DFT results

## NH2O⁻-induced Si–H bond rupture in Si(SiH3)F2-H (a molecular model of silicon) in aqueous media, associative pathway, 3 additional explicit waters, etchant concentration 1 mol/L
ωB97M-V/SMD//B3LYP-D4 results
remark: this method missed its lab check; the change with temperature is unreliable
activation free energy at 80 °C (largest rise from the reactants or any earlier minimum, on or off the pathway): 61.1 kJ/mol
log10 of the Eyring rate constant per bond (s⁻¹) at 80 °C and 1 M etchant: 3.8